We ran HSE on MgZnCo4S8 (space group F-43m, No. 216) (-2% biaxial strain in the (111) plane) and found that its computed energy band gap is 1.60 eV.